Calculations on the Ag_i defect in 4H-SiC (total magnetic moment 1 μB for q = 0 and 0 μB for q = -1, metastable configuration at q = 0) with hybrid DFT (HSE06) (remark: one charge is never the lowest (negative U); such energies were too low in their lab check) yield a vertical emission energy if radiative (electron capture at charge 0) of 0.66 eV, a vertical photoionization energy (electron release from charge -1) of 1.49 eV, a vertical emission energy if radiative (hole capture at charge -1) of 1.65 eV and a vertical photoionization energy (hole release from charge 0) of 2.49 eV.
With HISS, we obtain for the Au_Hf defect in monoclinic HfO2 [P2_1/c] (total spin moment of 0 μB in the -1 charge state and 1 μB in the -2 charge state) (remark: such values missed their lab check) a vertical emission energy if radiative (electron capture at charge -1) of 1.09 eV and a vertical photoionization energy (electron release from charge -2) of 4.14 eV.
With hybrid DFT (HSE06), we obtain for interstitial O in alpha-Al2O3 [R-3c] (net spin 1 μB at charge -1 and 0 μB at charge -2) (remark: one charge is never the lowest (negative U); such energies were too low in their lab check) a vertical emission energy if radiative (electron capture at charge -1) of 1.30 eV, a vertical photoionization energy (electron release from charge -2) of 6.97 eV, a vertical emission energy if radiative (hole capture at charge -2) of 1.15 eV and a vertical photoionization energy (hole release from charge -1) of 6.81 eV.
Calculations on the Si_Ga-Cd_Ga complex in GaN (total spin moment of 1 μB in the +1 charge state and 0 μB in the 0 charge state) with hybrid DFT (HSE06) (remark: such energies were too low in their lab check) yield a vertical emission energy if radiative (electron capture at charge +1) of 2.64 eV and a vertical photoionization energy (hole release from charge +1) of 0.58 eV.
Calculations on the V_Ga defect in beta-Ga2O3 [C2/m] (on Ga bonded to 4 O at 1.84 Å on average, magnetization 1 μB per cell at charge 0 and 2 μB per cell at charge -1, not the lowest-energy form at charge 0) with DD-r2SCAN (remark: one charge is never the lowest (negative U); may be a broken-symmetry spin state; the host also self-traps holes; such values missed their lab check) yield a vertical emission energy if radiative (hole capture at charge -1) of 0.63 eV and a vertical photoionization energy (hole release from charge 0) of 3.48 eV.
With HISS, we obtain for Au on Si's site in β-Si3N4 [P63/m] (net spin 0 μB at charge -1 and 1 μB at charge -2, in a metastable form at charge -2) (remark: the spin is unsure; a lower electronic state was found; such values missed their lab check) a vertical emission energy if radiative (electron capture at charge -1) of 3.16 eV, a vertical photoionization energy (electron release from charge -2) of 4.88 eV, a vertical emission energy if radiative (hole capture at charge -2) of 1.74 eV and a vertical photoionization energy (hole release from charge -1) of 3.47 eV.
With hybrid DFT (HSE06), we obtain for the Te_O defect in monoclinic ZrO2 [P2_1/c] (at the O site with 4 Zr neighbors (average distance 2.21 Å), spin moment 0 μB in the +4 charge state and 1 μB in the +3 charge state) (remark: it has rearranged away from the named sites; one charge is never the lowest (negative U); an unsure charge correction; such energies were too low in their lab check) a vertical emission energy if radiative (electron capture at charge +4) of 0.91 eV and a vertical photoionization energy (electron release from charge +3) of 3.74 eV.
Calculations on the Ta_i defect in Si (total spin moment of 3 μB in the +2 charge state and 2 μB in the +1 charge state) with HISS (remark: the spin is unsure; such values missed their lab check) yield a vertical emission energy if radiative (electron capture at charge +2) of 0.84 eV, a vertical photoionization energy (electron release from charge +1) of 1.02 eV, a vertical emission energy if radiative (hole capture at charge +1) of 0.40 eV and a vertical photoionization energy (hole release from charge +2) of 0.57 eV.
Calculations on a vacancy of Zn in wurtzite ZnO [P63mc] (net spin 1 μB at charge -1 and 0 μB at charge -2) with hybrid DFT (HSE06) (remark: such energies were too low in their lab check) yield a vertical emission energy if radiative (electron capture at charge -1) of 0.58 eV, a vertical photoionization energy (electron release from charge -2) of 1.98 eV, a vertical emission energy if radiative (hole capture at charge -2) of 0.57 eV and a vertical photoionization energy (hole release from charge -1) of 1.96 eV.
With DFT (r2SCAN), we obtain for the V_O-N_O complex in InGaZnO4 [P2/m] (ordered-cation model, O site with local environment Ga×2, Zn×2, mean 1.99 Å, and O site with local environment Ga×2, Zn×2, mean 1.99 Å, N↑ − N↓ equivalent to 1 μB at q = +2 and 0 μB at q = +1, q = +2 not in its lowest-energy configuration but a metastable one) (remark: the pair isn't bound at some charges; one charge would lose its carrier to a band; such energies were too low in their lab check) a vertical emission energy if radiative (electron capture at charge +2) of 1.26 eV and a vertical photoionization energy (hole release from charge +2) of 0.53 eV.
Calculations on the Pb_Si defect in alpha-quartz SiO2 [P3_221] (total spin moment of 1 μB in the -1 charge state and 0 μB in the -2 charge state) with HISS (remark: such values missed their lab check) yield a vertical emission energy if radiative (electron capture at charge -1) of 1.34 eV, a vertical photoionization energy (electron release from charge -2) of 5.36 eV, a vertical emission energy if radiative (hole capture at charge -2) of 3.61 eV and a vertical photoionization energy (hole release from charge -1) of 7.63 eV.
With HISS, we obtain for the Ge_N defect in AlN (total spin moment of 2 μB in the +3 charge state and 3 μB in the +2 charge state) (remark: one charge is never the lowest (negative U); a lower electronic state was found; such values missed their lab check) a vertical emission energy if radiative (electron capture at charge +3) of 2.38 eV, a vertical photoionization energy (electron release from charge +2) of 6.45 eV, a vertical emission energy if radiative (hole capture at charge +2) of 0.17 eV and a vertical photoionization energy (hole release from charge +3) of 4.24 eV.